Ta3W4 (R3, no. 146), neutral tungsten-site vacancy (site 2 of 2), 35-atom simulation cell by r2SCAN meta-GGA → density of states within about 0.4 eV of the Fermi level 0.654 states/eV per atom
MoTe2 (P2_1/m, no. 11), sheet, 3L by PBE+D3(BJ) → mean distance to the nearest neighbour 2.731 Å, height between the outermost atoms 17.46 Å, mean spacing of the layers 6.673 Å